Sb₂TeSe₂ (space group R3m) was studied in derived from G₀W₀@r2SCAN, where its calculated absolute difference between the G0W0 band gap and 0.8 eV equals 0.48 eV.
Within derived from G₀W₀@r2SCAN, chalcopyrite zinc germanium arsenide (start: r²SCAN) is found to have a calculated absolute difference between the G0W0 band gap and 0.8 eV of 0.22 eV.